Calculated properties

We ran LDA on BaAg2PbSSe3 (Cm) (remark: doubtful: it includes the strain energy of another functional's geometry) and found that its formation enthalpy is -0.59 eV per atom.

We ran r2SCAN on Au1 Cu1 Zn2 (Pmmn) (biaxially strained by -2.4% in the (001) plane, cell otherwise fixed) and found that its density of states within about 0.2 eV of the Fermi energy is 0.271 states/eV per atom.

We ran HSE06+BSE on N6 Sr1 (P21/m) and found that its binding energy of the lowest Q = 0 exciton is 2.506 eV, its R at 589 nm is 8.472 % and its RI at 589 nm is 1.821.

We ran TM on Au1 Bi1 Cu1 Sn2 (P3m1) (remark: doubtful: the cell isn't fully relaxed) and found that its formation enthalpy is 0.00 eV per atom.

We ran SevenNet-0 (machine-learned potential) on Cu3 O6 Sc1 (Cmmm) (-1% axial strain in the [010] direction) and found that its cell volume per atom is 10.4 Å^3/atom.

When Al1 Ir1 Sr1 Ti1 (F-43m) is calculated with vdW-DF-cx, the bulk modulus B is 115 GPa.

We ran PBEsol+DMFT on Ga1 Mn1 Ru2 (R-3m) and found that its largest persistent d-electron local moment in the paramagnet is 2.838 μ_B and its largest instantaneous d-electron local moment is 3.164 μ_B.

When Ge3 Mn1 Ru4 (I4/mmm) is calculated with HSE06, the calculated energy gap is 0.00 eV.